Task: estimate the rev-vdW-DF2 on r2SCAN+rVV10 geometries result for the reaction Si-CH3 + HCl → Si-Cl + CH4 of one molecule with one Si-CH3 bond in methylated silica glass (SiCOH) with equal numbers of methyl groups and Si atoms (simulation cell Si22C22O33H66) (attack on Si bonded to 3 O and 1 C, cleaving one typical 1.84 Å bond to C that carries 3 H and 1 Si, at 109°, 112° and 112° to that bond) (remark: barely checked against measurements; the glass is a bond-switching model; probably about 0.2 eV too low, to judge by coupled cluster on molecules).
Answer: transition-state energy (relative to the free gas and the empty glass) 1.63 eV and activation barrier (from the molecule's lowest state beside the bond) 2.12 eV

Task: estimate the r2SCAN+rVV10 result for the band of the rock of SiH2 bonded to Cl and Sn (one mode per cell) at the reacting site after the step SiH2Cl2(g) → SiH2Cl* + Cl* (at the two atoms of one dimer (bare Si and bare Sn)) on otherwise H-covered Si(001)-2×1 (2.4 nm² cell) (remark: the product may have lower forms).
Answer: harmonic wavenumber 438 cm-1 and harmonic wavenumber with D in place of H 335 cm-1

Q: What does ωB97X-D3(BJ) give for gaseous Mo(O2CH)3⁺ (triplet, cation of: tris(formato)molybdenum)?
A: The shortest Mo-O distance (center to ligand) is 1.993 Å, the longest Mo-O distance (center to ligand) is 2.117 Å, the smallest O-Mo-O angle is 63 degrees and the largest O-Mo-O angle is 171 degrees.

Q: What does r2SCAN give for an O atom (bonded to 1 Ga and 3 Zn at 1.94 to 2.00 Å) in amorphous oxide of Ga and Zn in the atomic ratio 1:5 (melt-quench model no. 2, without defects) (remark: such values missed their lab check; a learned potential made the glass)?
A: The quadrupole coupling C_Q of ¹⁷O is -2.79 MHz and the field-gradient asymmetry η is 0.55.

Q: What does r2SCAN on r2SCAN+rVV10 geometries give for O dopant on the N sublattice at the (10-10)-plane 180° domain wall in wurtzite AlN (zigzag IDB* held planar during migration, +2% biaxial strain normal to the polar axis, one defect in charge state +1 per 93 Å² of boundary) (remark: not checked against measurements; uncorrected for its images' field, which can attract the wall)?
A: The barrier for the wall to step through the defect (easier direction) is 2.382 eV, the barrier for the wall to step through the defect (harder direction) is 2.562 eV, the highest overall climb for the wall to pass the defect (easier direction) is 2.662 eV and the highest overall climb for the wall to pass the defect (harder direction) is 2.677 eV.

Q: What does r2SCAN on r2SCAN+rVV10 geometries give for a surface O atom (bonded to 2 Al, and to Si of the adsorbate; 0.4 Å above the adsorbate-free surface's top heavy atom) beside reacted SiHMe3 (split into C2H7Si (on Al and O) and CH3 (on Al)) on bare α-Al2O3 (0001) substrate (adsorbed at a surface density of 0.73 × 10¹⁴ per cm²) (remark: other products may be lower)?
A: The Bader charge of O (ground state) is -1.67 e and the Bader charge of O (with the core hole, counting its charge) is -0.98 e.

Q: What does harmonic transition-state theory on RPBE//rev-vdW-DF2 give for the reaction SiI* → I* + Si* on Si-terminated C54-TiSi2(111) (remark: the saddle is mainly another motion than the bond's breaking)?
A: The log10 of the forward rate constant in s⁻¹ (200 °C) is 8.1, the log10 of the forward rate constant in s⁻¹ (300 °C) is 8.9 and the log10 of the forward rate constant in s⁻¹ (400 °C) is 9.4.

Task: estimate the LAK on r2SCAN geometries result for a Zn atom (bonded to 5 O; 3.89 Å from the defect) at an O vacancy holding one H (charge +1; as H on metal; the missing O was bonded to 1 In, 1 Ga and 2 Zn; nearest metals Zn at 2.1 Å, Ga at 2.1 Å, In at 2.1 Å, Zn at 2.3 Å and Zn at 3.3 Å) in amorphous-phase InGaZnO4 (remark: such values missed their lab check; a learned potential made the glass).
Answer: quadrupole coupling C_Q of ⁶⁷Zn -17.1 MHz

Task: estimate the r2SCAN ΔSCF on r2SCAN+rVV10 geometries result for an F atom (in C4F5; bonded to C; F-C 1.39 Å; one of 3 alike) of reacted hexafluorobutadiene (split into F (on Ru) and C4F5 (on O and Ru)) on Ru(0001) surface with a 1/4 ML p(2×2) oxygen adlayer in hcp hollow sites (adsorbed at a surface density of 0.99 × 10¹⁴ per cm²) (remark: its lab check passed, but had no case like this; other products may be lower).
Answer: core-level F 1s binding energy (from the Fermi level, calibrated to one measured line) 685.26 eV

Task: estimate the B2GP-PLYP-D3(BJ)//ωB97X-D3(BJ) result for gaseous CH3CHF (name: 1-fluoroethyl radical) (remark: not checked against measurements).
Answer: vertical ionization energy 8.55 eV and anion vertical detachment energy 0.78 eV

Q: What does rev-vdW-DF2 give for the reaction Al(N(CH3)2)F2* → AlF2* + N(CH3)2* on Al/Co-terminated CoAl(110)?
A: The Al-N distance in the transition state (breaking bond) is 2.61 Å, the magnitude of the transition state's imaginary frequency (rigid slab) is 202 cm-1, the net Bader charge on the adsorbate in the transition state is -0.36 e and the zero-point correction to the forward barrier is -0.05 eV.

Q: What does HSE06 give for an Al atom (bonded to 4 O at 1.70 to 1.85 Å; 0.6 Å into the amorphous HfO2 from the SiO2/HfO2 interface nearest the channel's upper face) in a stack of Al-doped HfO2/SiO2 bilayer on the Si(001) substrate (remark: one small model of the interface)?
A: The intrinsic-atomic-orbital (IAO) charge of Al (ground state) is 1.31 e.

Q: What does CCSD(T)//ωB97X-D3(BJ) give for Ni⁻ production from gas-phase NiS by electron attachment with S atom loss (remark: not checked against measurements; some of this molecule's thresholds have a large triples correction)?
A: The thermochemical threshold energy at 0 K is 2.29 eV.

Q: What does HSE06-D3(BJ)//r2SCAN+rVV10 give for the reaction O-[C4H12NSi]* + Ta(NMe2)5 → O-Ta(NMe2)4* + [C4H12NSi]NMe2 (Ta(NMe2)5 = pentakis(dimethylamido)tantalum) at a full inhibitor layer of bis(dimethylamino)dimethylsilane (bound by SiMe2(NMe2)2 + H* → SiC4H12N* + C2H7N; 2.1 per nm²), less one molecule per cell, on a-SiO2 with a surface OH coverage of 4.1 per nm² (1.45 nm² surface unit cell) (remark: not checked against measurements; one patch of a glass that a learned potential made; the reference layer relaxed to a lower form; the slab has a lower form)?
A: The reaction energy (from the separated reactants to the adsorbed products) is 0.24 eV and the reaction energy (from the separated reactants to the separated products) is -0.11 eV.

Q: What does HSE06 (partly with r2SCAN force constants) + T-matrix and Boltzmann transport give for a Nb-on-Zn substitution (Nb_Zn) in B4 zinc oxide (defect charge +3, conc. 1E20 cm-3, w/o free-carrier scattering, directional avg.) (remark: the same calculation in r2SCAN missed its lab check on dopants that give free carriers; the change in the bonds probably reaches beyond the atoms calculated)?
A: The lattice thermal conductivity at 300 K (with only the defect's mass change) is 51.1 W/(m K).

Task: estimate the ωB97X-D3(BJ) result for gaseous Rh(C2H4)⁺ (triplet, cation of: (ethylene)rhodium).
Answer: zero-point energy 1.464 eV, lowest harmonic wavenumber 312 cm-1 and highest harmonic wavenumber 3246 cm-1

Q: What does ωB97M-V/SMD//B3LYP-D4 give for the HF-promoted hydrolytic cleavage of the B–F bond in the [B(OH)3-F]⁻ anion in water (with 3 extra water molecules treated explicitly, 1 mol L⁻¹ etchant, via a dissociative pathway) (remark: this method missed its lab check)?
A: The gas-phase electronic part of the Gibbs energy barrier at 25 °C is -127.2 kJ/mol, the continuum solvation part of the Gibbs energy barrier at 25 °C is 102.5 kJ/mol, the zero-point part of the Gibbs energy barrier at 25 °C is 6.9 kJ/mol, the thermal enthalpy part of the Gibbs energy barrier at 25 °C is -1.7 kJ/mol and the entropic (-TΔS) part of the Gibbs energy barrier at 25 °C is 54.3 kJ/mol.

Task: estimate the rev-vdW-DF2 result for the dissociation step MoO2(NH3)Cl(ad) → MoO2Cl(ad) + NH3(ad) on β-Mo2N(001) with mixed Mo/N termination (remark: this method puts whole depositions too far uphill; the program warned about an electronic state).
Answer: reaction energy (each species adsorbed separately) -0.07 eV

Q: What does harmonic transition-state theory on rev-vdW-DF2 give for the step in which adsorbed CH3C(CH2)CH2 and adsorbed O react to give adsorbed CH3C(CH)CH2 and adsorbed OH on Mo(110) (remark: this method missed its lab check on barriers)?
A: The log10 of the forward rate constant in s⁻¹ (200 °C, per site at unit coverages) is -0.4, the log10 of the forward rate constant in s⁻¹ (300 °C, per site at unit coverages) is 2.0, the log10 of the forward rate constant in s⁻¹ (400 °C, per site at unit coverages) is 3.6 and the log10 of the backward rate constant in s⁻¹ (300 °C, per site at unit coverages) is 8.4.

Task: estimate the RPBE on r2SCAN+rVV10 geometries result for one Ti atom on free-standing graphene with a single C vacancy, at 2% biaxial tension (remark: the same calculation in r2SCAN+rVV10 missed its lab check).
Answer: binding energy (at its deepest site, against the free atom, positive if bound) 7.97 eV, energy relative to the free atom (at the transition state for passing through) -4.44 eV, energy relative to an adatom on the pristine sheet (at its deepest site) -6.61 eV and energy relative to an adatom on the pristine sheet (at the transition state for passing through) -3.09 eV

Task: estimate the r2SCAN result for o-ZrO2 (Pca2₁, polar) ((111)-oriented layer strained biaxially by +3%, whole-crystal polarization flip in which oxygen goes through the planes of metal atoms, by way of Pbcm) (remark: the same calculation in r2SCAN+rVV10 missed its lab check; real films switch at far lower fields).
Answer: intrinsic coercive field from the path's steepest slope (forward) 15.6 MV/cm and intrinsic coercive field from the path's steepest slope (backward) 15.6 MV/cm

Task: estimate the rev-vdW-DF2//r2SCAN+rVV10 result for the reaction C6H11O* + H* → C6H12O at a full inhibitor layer of 3-hexyne (bound by hexyne + H* → C6H11*; 2.8 per nm²) on OH-covered Cu2O(100) (5.6 bridging OH per nm²), a model for native Cu oxide (1.43 nm² surface unit cell) (remark: r2SCAN+rVV10 missed its lab check on layers' densities and losses).
Answer: activation barrier 1.42 eV, reaction energy (to the adsorbed products) 1.40 eV, reaction energy (to the separated products) 2.62 eV and desorption energy of the gaseous product 1.22 eV

Q: What does HSE06 on r2SCAN geometries give for an O atom (neighbours Ga at 1.93 Å (which has 4 O), Zn at 1.97 Å (4 O), In at 2.24 Å (5 O), In at 2.25 Å (4 O); 2.79 Å from the defect) at an O vacancy (charge 0; the missing O was bonded to 1 In and 2 Ga; nearest metals In at 1.1 Å, Ga at 1.5 Å, Ga at 3.2 Å, Ga at 3.3 Å and Ga at 3.4 Å) in a-InGaZnO (In:Ga:Zn = 1:4:1) (remark: such values missed their lab check; a learned potential made the glass; includes a lasting rearrangement of the glass)?
A: The quadrupole coupling C_Q of ¹⁷O is -3.35 MHz and the field-gradient asymmetry η is 0.80.

Task: estimate the B2GP-PLYP-D3(BJ)//ωB97X-D3(BJ) result for the gas-phase dissociative electron attachment e⁻ + Rh(EtCp)(C2H4)2 → Rh(C2H4)2⁻ + EtCp (remark: not checked against measurements).
Answer: thermochemical threshold energy at 0 K 2.56 eV